Computed values

InGa2Sb3 (space group Imm2) was studied in PET-OMAD-S (machine-learned potential), where its Debye characteristic temperature from elastic data equals 212.9 K.

InAl3P2Bi2 (space group Amm2) was studied in HSE06 hybrid DFT, where its B0 equals 60 GPa.

Within HSE06 hybrid DFT, ordered CdS0.6Se0.4 (space group I-4m2) is found to have an a-axis lattice constant of 4.236 angstrom, a c lattice constant of 29.91 angstrom, a density of 5.050 g/cc, an average distance from each atom to its closest neighbor of 2.585 angstrom, a shortest center-to-vertex distance in the Cd coordination polyhedron of 2.557 angstrom and a maximum first-shell Cd–neighbour separation r_max of 2.646 angstrom.

In7NAs6 (space group R3m) was studied in SevenNet-l3i5 (machine-learned potential) (remark: without LO-TO splitting), where its highest-frequency Γ mode without LO–TO splitting equals 463 cm⁻¹.

ScCuSe2 (space group R-3m) was studied in r2SCAN meta-GGA, where its calculated band-gap energy equals 1.18 eV.

Within PET-MAD-S 1.6 (machine-learned potential), Ba10CaLa (space group I4/mmm) is found to have a Debye characteristic temperature from elastic data of 100.5 K.

NaAsF6 (sodium hexafluoroarsenate) (space group R-3) was studied in DFT (PBEsol), where its Voigt–Reuss–Hill shear modulus equals 8.35 GPa, its E_VRH equals 19.23 GPa, its elastic tensor component C11 equals 18.20 GPa, its elastic tensor component C12 equals -2.10 GPa and its elastic tensor component C13 equals 8.90 GPa.

Within evGW@r2SCAN, Rb2YScSe4 (space group P2/m) (-1.2% uniaxial strain along [001]) is found to have a calculated Eg (direct) of 3.844 eV.

Within r2SCAN meta-GGA, B6N2P2SbAs (space group P1) is found to have an average electron effective mass of 0.44 m_e.

Within LAK, Be2Ti (space group P6/mmm) is found to have a DOS within ~0.2 eV of EF of 0.568 states/eV per atom and an average band velocity magnitude at EF of 4.395 10⁵ m/s.

Within SCAN, Mg4Mn4Sn3Ge (space group I4mm) (remark: doubtful: it includes the strain energy of another functional's geometry) is found to have an enthalpy of formation of -0.16 eV atom⁻¹.

Within TASK, BaRhCoSb2 (space group I-4m2) is found to have a DOS within ~0.2 eV of EF of 0.461 states/eV per atom, a spin polarization near EF of 6.63 % and a maximum local spin moment of 1.751 μB.

CsCaCl3 (cesium calcium chloride) (space group P4/mbm) was studied in r2SCAN meta-GGA (remark: doubtful), where its lowest zone-center optical phonon frequency (negative if imaginary) equals 13.62 cm⁻¹, its mean clamped-ion dielectric constant equals 2.628 and its polarization-averaged long-wavelength refractive index equals 1.621. Experimentally, CsCaCl3 (Pm-3m) has a refractive index of 1.603 (at 589 nm).

Within r2SCAN meta-GGA, CaHgF4 (space group P4/mmm) (1 + 1 superlattice) is found to have a lattice thermal conductivity at 300 K, averaged over x, y and z of 3.270 W/(m K), a phonon thermal conductivity perpendicular to the c-axis at 300 K of 3.471 W/(m K), a lattice contribution to the c-axis thermal conductivity at 300 K of 2.868 W/(m K) and an average lattice thermal conductivity of the isotopically pure crystal at 300 K of 3.274 W/(m K).

Within N12, rock-salt tin telluride (+1% biaxial strain in the (111) plane) is found to have a strain energy per atom of 1.128 meV/atom and an average of the two in-plane principal stresses (tension taken as positive) of 0.635 GPa.

Within PET-OMat-S (machine-learned potential), wurtzite beryllium telluride (at 4 GPa) is found to have an average volume per atom of 21.3 Å³ per atom.

ZrInAl2 (space group I-4m2) was studied in HSE06 hybrid DFT, where its enthalpy of formation equals -0.43 eV atom⁻¹.

Within r2SCAN meta-GGA, Sc2C (discandium carbide) (space group R-3m) is found to have an enthalpy of formation of -0.63 eV atom⁻¹.

Within optB88-vdW, RhSn (space group P63/mmc) is found to have a lowest zone-center optical phonon frequency (negative if imaginary) of 134.2 cm⁻¹.

MgZnCd2S2Se2 (space group Pm) was studied in HSE06 hybrid DFT, where its average electron effective mass equals 0.17 m_e.

LaPtSbO6 (space group P312) was studied in r2SCAN meta-GGA (remark: without LO-TO splitting), where its highest-frequency Γ mode without LO–TO splitting equals 678 cm⁻¹.

MgTi4InN2 (space group P-6m2) was studied in HSE06 hybrid DFT, where its calculated band-gap energy equals 0.00 eV.

Within SG4, LiLuPtSn (space group F-43m) is found to have an average volume per atom of 17.7 Å³ per atom.

Within AM05, SrCaAu2Zn (space group Imm2) is found to have a DOS within ~0.2 eV of EF of 0.467 states/eV per atom.